## Sc3NiGe2 [Pnma], (101) face
DFT (r2SCAN) results
H2 adsorption energy ΔE_ads in the molecular state from r2SCAN: -0.21 eV

## Ti2Rh5Sn [Pbam]
r²SCAN+rVV10 results
atomic volume: 14.6 Å³ per atom

## beta-Ta [P42/mnm], (111) surface
DFT (r2SCAN) results
surface energy: 2.83 J m⁻²
experiment: Ta (Im-3m): mean surface energy = 2.5 J/m² (at the melting point)

## Ta5Ge3B [P63/mcm]
DFT (LDA) results
volumetric mass density: 14.30 g/cm³
energy relative to the most stable decomposition products: 6 meV/atom
DOS(EF): 0.44 per eV per atom

## K2NdBr5 [Pnma]
r²SCAN+rVV10 results
shear modulus of elasticity: 12 GPa
Young's modulus: 30 GPa

## CrGeO4 [Cmmm], neutral Cr monovacancy, Cr-rich
r²SCAN+U results
E_f: 9.59 eV

## Li2NiSnO4 [I-4m2]
DFT (r2SCAN) results
total magnetic moment per atom: 0.00 μB/atom

## PtCu2Zn [P4/mmm], (111) face
DFT (r2SCAN) results
surface energy: 1.52 J m⁻²

## LaGaGe2O7 [P21/c]
hybrid DFT (HSE06) results
theoretical electronic band gap: 4.97 eV

## CuGePTe [R3m]
r²SCAN+rVV10 results
E_form: -0.02 eV/atom

## Sc7V8TcO32 [C2]
DFT (r2SCAN) results
bulk modulus: 164 GPa

## YbIn2 [P63/mmc], (10-10) surface
r²SCAN+rVV10 results
surface energy: 1.22 J m⁻²

## Zr4Cu3 [I4/mmm]
DFT (r2SCAN) results
E_form: -0.11 eV/atom

## Sr5V3O13 [P63/m], (10-11) face
HSE06, as a correction to r²SCAN+rVV10 results
remark: a learned potential puts a cut that couldn't be used 0.10 J/m² lower
HSE06 ionization potential: 7.00 eV
electron affinity χ of the lowest-energy surface calculated with HSE06: 3.53 eV

## Zn4Fe4Rh3TiO16 [C2/c]
hybrid DFT (HSE06) results
E_form: -1.65 eV/atom

## ZrCoGa5 [P4/mmm], (102) surface, no spin
r²SCAN+rVV10 results
surface energy: 1.45 J m⁻²

## Ag2HgSnTe2S2 [C2]
r²SCAN+rVV10 results
bulk modulus: 43 GPa

## La2ZnSnO6 [P21/c]
hybrid DFT (HSE06) results
total magnetic moment per atom: 0.00 μB/atom

## Ba3CuGa2 [C2/c]
DFT-PBEsol results
average energy of a set of vacancies: 1.11 eV

## Ni2Si3 [P63/mmc], (10-10) face, no spin
DFT (r2SCAN) results
surface energy: 1.61 J m⁻²

## SrNi2Cd [Pmma], (001) face, no spin
DFT-PBEsol results
surface energy: 0.54 J m⁻²

## dihafnium selenide [P63/mmc]
r²SCAN+rVV10 results
volumetric mass density: 11.68 g/cm³
energy relative to the most stable decomposition products: -40 meV/atom
atomization energy per atom: 6.31 eV/atom
DOS(EF): 0.35 per eV per atom

## Ba2Pd9Sb3 [C2/c], (001) face
DFT-PBEsol results
surface energy: 0.92 J m⁻²

## HoVO4 [I41/a]
DFT (r2SCAN) results
volumetric mass density: 6.68 g/cm³
energy relative to the most stable decomposition products: 22 meV/atom

## Ca2BiVO6 [Cmc21]
hybrid DFT (HSE06) results
theoretical electronic band gap: 4.13 eV

## Sc5As2 [C2/c]
DFT (r2SCAN) results
largest local moment: 0.23 Bohr magnetons
saturation magnetic polarisation Js: 0.11 T
magnitude of the spin polarisation P at the Fermi energy: 4 %
energetic preference for ferromagnetism over the lowest-lying alternative ordering: 7 meV per magnetic atom

## Ti3CSb [Imma]
DFT (r2SCAN) results
E_form: -0.70 eV/atom

## MnIn24Si23O72 [P312]
DFT (r2SCAN) results
E_form: -2.35 eV/atom

## anti-K2NiF4-type Ca4As2O
hybrid DFT (HSE06) results
theoretical Eg^dir: 2.20 eV
theoretical fundamental gap including spin–orbit effects: 1.84 eV

## WFe2 [P63/mmc], (11-22) face
DFT (r2SCAN) results
E_vac − EF: 4.42 eV

## K2NiF4-type calcium orthosilicate [I4/mmm], (001) face
DFT (r2SCAN) results
IP: 4.07 eV

## Cd(NO3)(OH)·H2O [Pbca]
HSE06+D3 results
theoretical Eg^dir: 5.29 eV
theoretical fundamental gap including spin–orbit effects: 5.28 eV
volumetric mass density: 3.31 g/cm³
energy relative to the most stable decomposition products: -9 meV/atom